Crystal	Symmetry	Case	Theory	Mo site moment, m(Mo) [Bohr magnetons]
Cu	Fm-3m	solute Mo on the (100) surface, unreconstructed, with the step along [011], on the vicinal (9 -1 1) surface with terraces 11.4 Å wide, one Mo per 7.6 Å of step, with Mo in place of a top-layer Cu atom at the step's foot	GGA-PBEsol	0.4
Ru	P63/mmc	solute Mo on the (0001) surface, unreconstructed, with the A step (close-packed, with a square microfacet), on the vicinal (01-19) surface with terraces 10.5 Å wide on average, between A and B steps in turn, one Mo per 8.1 Å of step, with Mo attached to the step as an adatom	r²SCAN+rVV10 on rescaled PBEsol geometries	0.0